Compound & Symmetry & System & Theory & Remark & Result \\
\hline
•Si≡(Ge,O,Si) dangling bond near the interface of the HfO2/SiO2/Si0.5Ge0.5(001) stack with the Si0.5Ge0.5 strained to Si & - & 0.7 Å into the Si0.5Ge0.5 from interface 1, the upper (001) face of Si0.5Ge0.5 against SiO2, total charge 0, reaction: Si• + HF → Si-F + H & RPBE & one path at one site in one model; not checked against measurements & ΔE(∞), reactants and products each at infinite separation 0.30 eV \\
V2N & P-31m & Mn on V's site & RPBE on r²SCAN geometries & not checked against measurements & solution energy of Mn relative to bulk Mn and bulk V 1.16 eV \\
hydroxylated α-cristobalite SiO2(101) surface with a single-silanol density of 4.9 OH/nm² & - & etch step (*NH)2(*O)SiF + HF(g) + NH3(g) → (*NH)(*O)SiF2···*NH2 + NH3(g) (HF adding across the Si-N back bond, with NH3 as the proton's relay; NH in place of two of the site's O neighbours), 1.63 nm² cell & RPBE//r²SCAN+rVV10 & r2SCAN+rVV10 missed its lab check on barriers; a higher saddle may lie on the way; the saddle covers only a later part of the step; the saddle covers only part of the step & reverse barrier from the adsorbed products 0.12 eV \\
clean (2 × 1) Si(001) surface & - & band of the Ge-Si stretch of SiH2 bonded to Cl and Ge (mixed with the motion of the slab's own bonds; one mode per cell) at the reacting site after the step SiH3Cl(g) → SiH2Cl* + H* (at the two atoms of one dimer (bare Si and bare Ge)), 2.4 nm² cell & r²SCAN+rVV10 & the product may have lower forms & average interatomic distance in the bonds that stretch 2.373 angstrom; longitudinal Cartesian force constant between the bonded atoms 8.6 eV/Å²; weight of the assigned motion in the band 68 % \\
ligand-exchange pathway from In(CH3)3 + BBr3 to In(CH3)2Br + BBr2CH3 in the gas phase & - & - & ωB97M-V//ωB97X-D3(BJ) & not checked against measurements & Δ‡H at 298 K (singlet PES, referenced to separated reactants) 12.6 kJ/mol \\
rutile tin dioxide & - & As substitutional on O (As_O), with the pure elements as reservoirs & rev-vdW-DF2 with HSE06 band edges & an unsure finite-size correction; not checked against measurements & formation energy for E_F in the middle of the band gap 3.02 eV; equilibrium charge state for a mid-gap Fermi level 5 e \\
near-interface Ge dangling bond with three Ge–Si back bonds in the SiO2/unstrained Si0.75Ge0.25(001) system & - & 0.5 Å into the Si0.75Ge0.25 from interface 2, total charge 0, reaction: Ge• + H2O → Ge-OH + H & HSE & one path at one site in one model; the released atom ends up bonded, not free; the products have a lower arrangement; not checked against measurements & energy of the reaction-path end point relative to the neutral dangling bond and H2O at infinite separation 1.27 eV \\
pristine (111) facet of Pt & - & ordered monolayer of the phosphonic acid C6H7O3P (R-PO(OH)2 → RPO3H* + ½ H2, R = phenyl), 5 molecules per nm², 2 per cell & rev-vdW-DF2 & includes a rearrangement of the surface & average number of bonds to the surface 2 per molecule; mean molecule–substrate oxygen–platinum bond distance 2.20 angstrom \\